Calculated properties

InGa₂N₃ in #44, external pressure of 7.5 GPa
functional: SCAN0
calculated energy gap: 2.98 eV